Calculated properties

Within r2SCAN, an O atom (bonded to 1 In and 3 Zn; 3.06 Å from the defect) at an O vacancy holding one H (charge +1; as H on metal; the missing O was bonded to 1 In and 2 Zn; nearest metals Zn at 1.9 Å, In at 1.9 Å, Zn at 2.4 Å, In at 3.4 Å and In at 3.5 Å) in a-InZnO (In:Zn = 2:1) (remark: not checked against measurements; a learned potential made the glass; without the cell's charged background, about 0.2 eV higher per unit of positive charge; with the core hole its sign may differ) is found to have a ΔEB(O 1s, initial state) with respect to the pristine-film O average of -0.28 eV and an initial-state chemical shift of the O 1s XPS binding energy from the same atom's defect-free value of 0.06 eV.

Within HSE06 ΔSCF on r2SCAN+rVV10 geometries, a C atom (in C9H23HfN3; bonded to 3 H and C; one of 3 alike) of the adsorbed product of the step O-Hf(NEtMe)3* + O → O-Hf(NEtMe)2(NMeCHMe)* + OH (earlier: Hf(NEtMe)4 binds at O-H and loses NEtMe as HNEtMe) on HfO2(-111) (monoclinic, hydroxylated, 2.3 terminal OH nm⁻² + 2.3 bridging OH nm⁻²) (adsorption density 0.76 nm⁻²) (remark: not checked against measurements; the product may have lower forms) is found to have a C 1s core-level shift (CLS) relative to the C atom with 3 H and one C as nearest neighbors in the free Hf(NEtMe)4 molecule of -0.32 eV.

Within r2SCAN+rVV10//rev-vdW-DF2, SiH3CH3 adsorbed on Ru/Si-terminated CsCl-type RuSi(110) precovered with 6.2 CO per nm² (periodic surface cell of 0.97 square nanometres) (remark: the same calculation in rev-vdW-DF2 missed its lab check on clean surfaces; it may split as it lands) is found to have an E_ads (negative if bound) of -1.29 eV and a change in adsorption energy relative to the clean surface (positive = weaker binding) of 0.57 eV.

Within HSE06 on r2SCAN geometries, an In atom (neighbours O at 2.02, 2.07, 2.08 and 2.18 Å; nearest metal Ga at 2.98 Å; 1.85 Å from the defect) at an O vacancy with one H 4.1 Å away (charge 0; as H on metal; the missing O was bonded to 2 In, 1 Ga and 1 Zn; the metals nearest to the vacant site are In at 1.9 Å, In at 2.1 Å, Zn at 2.2 Å, Ga at 3.3 Å and Ga at 3.4 Å) in a-InGaZnO4 (remark: not checked against measurements; a learned potential made the glass; it may ionize in a larger cell; this method's Ga and In couplings were 30 to 70% too small in two measured radicals; the isotropic part lacks core polarization; this form is never the stable one in HSE06) is found to have an isotropic hyperfine interaction with the indium-115 nucleus of 402 MHz, a ¹¹⁵In hyperfine coupling tensor principal component (smallest in magnitude) of 373 MHz, a ¹¹⁵In hyperfine interaction along the principal axis of second-strongest coupling of 377 MHz and a largest-magnitude eigenvalue of the In-115 hyperfine matrix of 455 MHz.

Within RPBE//r2SCAN+rVV10, the reaction Zr(OiPr)4* → Zr(OiPr)4(g) at the added Zr atom (originally bonded to 6 F) on β-ZrF4(100) + 1 ZrF4 unit (in-plane supercell area: 1.54 nm2) (remark: not checked against measurements; a state may be metastable) is found to have an E_des(etch product) of -0.14 eV.

the metathesis reaction Zr(CH3)2F2 + Al(CH3)3 → Zr(CH3)3F + Al(CH3)2F in the gas phase was studied in collision-limit rate theory on PBE0-D3(BJ)//ωB97X-D3(BJ) (remark: not checked against measurements; no saddle was found, and the real rate may be far lower), where its upper bound on log10(k∞/cm³ molecule⁻¹ s⁻¹) at 100 °C equals -13.9, its upper bound on log10(k∞/cm³ molecule⁻¹ s⁻¹) at 200 °C equals -12.8, its upper bound on log10(k∞/cm³ molecule⁻¹ s⁻¹) at 300 °C equals -12.1 and its upper bound on log10(k∞/cm³ molecule⁻¹ s⁻¹) at 400 °C equals -11.6.

An O atom (bonded to 2 Ga and 1 Zn; 3.63 Å from the defect) at interstitial H (charge -1; as a hydroxyl; nearest metals In at 2.3 Å, Zn at 2.3 Å, Zn at 2.6 Å, In at 2.7 Å and In at 2.8 Å) in amorphous oxide with a metal composition of In:Ga:Zn = 3:1:1 was studied in r2SCAN (remark: such values missed their lab check; a learned potential made the glass; it may ionize in a larger cell; metals trap two of the electrons, and in HSE06 such forms are almost never as stable as charge +1), where its ¹⁷O quadrupole coupling C_Q (eQV_zz/h) equals 3.99 MHz and its ηQ equals 0.29.

Within binary-encounter-Bethe (BEB) theory on G0W0 levels//ωB97X-D3(BJ), gaseous NiCl(NH2) (name: amidochloronickel) (remark: not checked against measurements) is found to have a total electron ionization cross section at 100 eV of 9.37 Å², a total electron ionization cross section at 200 eV of 8.07 Å², a total electron ionization cross section at 500 eV of 5.19 Å² and a total electron ionization cross section at 1000 eV of 3.29 Å².

A C atom (in C12H33HfN4, which has no bond to the surface; bonded to 2 H, N and C; C-N 1.50 Å, C-C 1.51 Å; one of 3 alike) of reacted Hf(NEtMe)4 (turned into C12H33HfN4 (with H from the slab, with no bond to the surface)) on Ru(0001) with 1 ML of H in fcc sites (adsorption density 0.63 nm⁻²) was studied in r2SCAN+rVV10 (remark: other products may be lower), where its minimum bond distance r_min(C–H) equals 1.09 angstrom, its longest C–H bond equals 1.10 angstrom and its height relative to the topmost heavy atom of the surface before adsorption equals 3.8 angstrom.

Within ωB97X-D3(BJ), the transition state of the gas-phase oxidative addition MoHCp(CO)2 + CH4 → MoH2(CH3)Cp(CO)2 (singlet pathway) is found to have an imaginary frequency magnitude of 805 cm^-1, a length of the extra carbon-hydrogen bond connecting the two reaction partners of 1.91 angstrom, a MBO(C–H) for the additional bond between reactants 1 and 2 of 0.13 and a Hirshfeld fragment charge (first reactant) of 0.06 e.

A Ti atom (in Cl3Ti; bonded to 3 Cl, and to 2 Ge of the surface) of the adsorbed product of the step TiCl4 → TiCl3* + Cl* on bare Ge(100) p(2×2) surface with tilted dimers (adsorption density 0.78 nm⁻²) was studied in HSE06 ΔSCF on r2SCAN+rVV10 geometries (remark: its lab check passed, but had no case like this; its calibration, in a metal, may not carry over; the product may have lower forms; less sure, as electrons probably drifted into a level that the hole pulls down; less sure for a transition metal in a compound), where its EB(Ti 2p3/2) (adsorbate-free surface E_vac = 0, calibrated to one experimental line) equals 460.39 eV.

Au_{C} in 3C-silicon carbide (No. 216) (charge +1, defect conc. 1E20 cm-3, w/o free-carrier scattering) was studied in r2SCAN + T-matrix and Boltzmann transport (remark: this method missed its lab check on dopants that give free carriers; the defect's scattering is probably a little low; rough, as its electronic state depends on the k-points), where its lattice thermal conductivity at 300 K with defect scattering from force-constant changes only equals 252 W/mK.

Within r2SCAN, an O atom (neighbours Ga at 1.87 Å (which has 5 O), In at 2.08 Å (4 O), In at 2.21 Å (5 O); 1.61 Å from the defect) at an O vacancy (charge +2; the missing O was bonded to 2 In, 1 Ga and 1 Zn; nearest metals In at 2.1 Å, Ga at 2.4 Å, In at 2.7 Å, Zn at 2.7 Å and In at 3.5 Å) in amorphous oxide with a metal composition of In:Ga:Zn = 2:1:1 (remark: such values missed their lab check; a learned potential made the glass) is found to have a ¹⁷O quadrupole coupling C_Q (eQV_zz/h) of 4.81 MHz and a ηQ of 0.55.

Rh impurity in trimolybdenum silicide (No. 223) (chemical potentials bounded by the elemental phases or spontaneous vacancy formation, competing compounds not considered) was studied in optB86b-vdW on r2SCAN geometries (remark: not checked against measurements), where its activation energy for interstitial diffusion at equilibrium under Mo-rich conditions, referenced to the most stable site equals 6.67 eV and its activation energy for interstitial diffusion at equilibrium under Si-rich conditions, referenced to the most stable site equals 6.36 eV.

Within RPBE on rescaled rev-vdW-DF2 geometries, P/Mo(100) (P areal density 1.3 nm⁻², minimum-energy site) (remark: the same calculation in rev-vdW-DF2 missed its lab check on pure metals) is found to have a ΔE_P = E(P*) + (3/2) E(H2, gas) − E(*) − E(PH3, gas) of -2.93 eV.

Within PBEsol ΔSCF on r2SCAN+rVV10 geometries, a surface W atom (bonded to O and 10 W, and to S of the adsorbate; 1.1 Å below the adsorbate-free surface's top heavy atom) beside the adsorbed product of the step H2S → SH* + H* (H2S dissociates at a bond to H) on W(110) surface with a 1/2 ML (2×1) oxygen overlayer in threefold sites (adsorption density 0.88 nm⁻²) (remark: its lab check passed, but had no case like this; the product may have lower forms) is found to have a W 4f7/2 core-level binding energy relative to EF (calibrated against one experimental peak) of 31.55 eV and a binding energy offset of the tungsten 4f7/2 photoemission peak from the substrate's own peak of 0.16 eV.

initially bare β-Si3N4(10-10), after adsorbing 4.5 H per nm² (1.32 nm² cell) was studied in r2SCAN+rVV10 (remark: a rebuilt layer, which a real surface needn't reach; from a provisional projection), where its initial mean ICOHP of intact Si–N backbonds, surface Si later bonded to 1 added H equals -9.75 eV and its post-modification mean ICOHP of surviving back bonds to N at surface Si bonded to 1 added H equals -7.84 eV.

The V_{O}–S_{O} center in zincite (zinc oxide) (charge +1, spin 1/2, about Cs symmetry, nucleus: Zn with 3 O at 1.91 to 1.94 Å, 3.51 Å from the atom with the most spin) was studied in r2SCAN on HSE06 geometries (remark: this charge is never the stable one), where its ⁶⁷Zn electric quadrupole coupling e²qQ/h equals 52.3 MHz and its Voronoi atomic spin population ρ equals 0.065 electrons.

Within HISS, the oxygen vacancy with an added hydrogen atom near the interface of monoclinic HfO2(001) deposited on amorphous SiO2 (at a depth of 2.5 Å in monoclinic HfO2 from interface 1) (remark: one site in one model; a metastable level in HSE06; the passivant doesn't stay bonded at the defect; a nearby site is lower; a lower state of another sort isn't counted; its depth differs with its charge; the same calculation in HSE06 missed its lab check) is found to have a trap energy above the monoclinic HfO2 valence band, +2/+1 transition of 2.69 eV.

an O-vacancy–F complex near the interface of SiO2 on Si0.25Ge0.75(001) at its own relaxed lattice constant (at a depth of 0.0 Å in amorphous SiO2 from interface 1) was studied in r2SCAN (remark: one site in one model; its depth differs with its charge; not checked against measurements), where its passivation reaction energy relative to F2 molecules, with the Fermi level at Si0.25Ge0.75 midgap (negative if exothermic) equals -3.14 eV and its passivation reaction energy (negative if exothermic) from HF, releasing 1/2 H2, Fermi level at mid-gap of Si0.25Ge0.75 equals -0.32 eV.

a shorted capacitor of polar (Pca21) Hf0.5Zr0.5O2 (001) on Ti-ended TiN(111) and under Nb-ended NbN(111) (8 cation planes thick, ordered alloy, rock-salt TiN and rock-salt NbN strained to fit the film, abrupt single-domain model, polarization counted from cubic fluorite, polarized away from the top interface) was studied in LDA on r2SCAN+rVV10 geometries (remark: not checked against measurements; an electrode reconstructed; the film became distorted at an interface), where its out-of-plane electric field Ez inside the film (negative if antiparallel to P) equals -2.8 MV/cm.

An O atom (bonded to 4 Zn; 3.04 Å from the defect) at an O vacancy with one H 3.0 Å away (charge -1; as H on metal; the missing O was bonded to 1 In and 3 Zn; the metals nearest to the vacant site are Zn at 1.4 Å, Zn at 1.5 Å, In at 2.1 Å, Zn at 2.5 Å and Zn at 3.2 Å) in a-InZnO (In:Zn = 1:3) was studied in HSE06 on r2SCAN geometries (remark: such values missed their lab check; a learned potential made the glass; it may ionize in a larger cell; metals trap two of the electrons, and in HSE06 such forms are almost never as stable as charge +1), where its ¹⁷O quadrupole coupling C_Q (eQV_zz/h) equals -2.42 MHz.

Within harmonic transition-state theory on RPBE//rev-vdW-DF2, the reaction Ni(dmap)2* → Ni(CH3N(CH3)CHCH(CH3)O)(dmap)* + H* on Ni/Si-terminated NiSi(111) precovered with 2.6 N(CH3)2 per nm² (1.54 nm² cell, dmap: 1-dimethylamino-2-propoxide) (remark: the layer rearranges into a higher form than its reference, and a lower one may exist; may be too fast, as any rise to the separated fragments isn't counted; the reactant is unbound in this method, so this means little) is found to have a log10 kf(200 °C) in s⁻¹ of -11.2, a log10 kf(300 °C) in s⁻¹ of -7.0 and a log10 kf(400 °C) in s⁻¹ of -4.0.

Within LAK on r2SCAN geometries, orthorhombic Pmc2₁ MgZnO2 with Sn at 2.6×10²¹ cm⁻³ on 12.5% of Zn sites (long-range-ordered alloy, regularly spaced neutral dopants, constrained to the pristine r2SCAN cell, no SO coupling) (remark: not checked against measurements; the host is distorted throughout the cell) is found to have a change in VBM energy due to doping, with the host atom cores as reference of -0.059 eV, an unfolded spectral weight of the valence band maximum of 75 % and a tin character of the valence band edge of 0.1 %.